RhNiSi3Ge (Cm) / PET-OMat-S (machine-learned potential) / energy relative to the ordered Pm structure: 5.015 meV per atom
Zn2Ba2Se3S (P1, triclinic) / r2SCAN / energy relative to the ordered Pm structure: 1.618 meV per atom
Mo2Se3Te (P-1, triclinic), P-1 atomic arrangement with 46% mixed pairs / HSE06+D3(BJ) (remark: doubtful: it includes the strain energy of another functional's geometry) / energy relative to the ordered Pm structure: 44.15 meV per atom